Within r²SCAN+rVV10, orthorhombic Ca₄Rh (Cmce, no. 64) is found to have an ε′(633 nm) of -6.1 and an imaginary part of the dielectric function at 633 nm of 6.1. monoclinic Ba₄Pt₂In₃ (C2/m, no. 12) was studied in r2SCAN, where its CIELAB lightness L* equals 76, its a* value equals 2, its colour coordinate b* equals 10 and its CIE 1976 a,b chroma equals 10.